## HgBe<sub>3</sub>S<sub>2</sub>Se<sub>2</sub> [Pmm2], -0.8% biaxial strain in the (001) plane
SCAN+rVV10 results
calculated smallest valence-to-conduction band gap at the same k-point: 1.820 eV

## SrB<sub>2</sub>SiO<sub>6</sub> [R-3]
r2SCAN results
remark: doubtful
hole conductivity effective mass (directional harmonic mean): 2.377 mₑ